Computed values

crystal	space group	functional	result
bismuth ruthenium oxide (Bi7Ru3O18)	Cm	HSE06	calculated least direct gap 1.49 eV
Mn2Sn(PO4)3	R-3c	r²SCAN+U	electrons per atom (filled shells, P 3p) 1.1; band centre from the Fermi level (filled shells, P 3p) -6.58 eV; electrons per atom (filled shells, O 2p) 5.1; band centre from the Fermi level (filled shells, O 2p) -4.48 eV
aluminum chromium tantalum oxide (AlCrTaO6)	P42nm	r²SCAN+U	electron effective mass 5.70 electron masses
potassium mercury vanadium bromide (KHg2VBr8)	P-1	r²SCAN+rVV10	energy above hull 37 meV/atom; cohesive energy 2.56 eV/atom; density 5.10 g/cm³; formation energy with spin-orbit coupling -0.955 eV/atom